DFT results

## gas-phase abstraction CuI + H → Cu + HI
ωB97X-D3(BJ) results
reacting Cu-I bond length in reactant 1: 2.37 Å
first-reactant Mayer bond order for the Cu–I bond that undergoes reaction: 1.04
atomic charge of Cu in the first reactant from Hirshfeld population analysis: 0.36 e

## the reactant complex of the gas-phase ligand exchange CuI + SiH2Cl2 → CuCl + SiH2ClI, singlet
ωB97X-D3(BJ) results
r(Cu–I) of the scissile bond: 2.37 Å
Cu-I MBO (bond broken on reaction): 1.03
r(Si–Cl) of the scissile bond: 2.11 Å
Si-Cl MBO (bond broken on reaction): 0.92
Cu–Cl distance (bond formed in the reaction): 2.24 Å
Mayer bond order of the Cu–Cl bond formed in the reaction: 0.48

## gaseous CuI2⁺, triplet, cation of: copper diiodide
ωB97X-D3(BJ) results
remark: a ground state's spin is unsure
Cu–I distance (center to ligand): 2.439 Å
angle between two Cu–I bonds: 180 °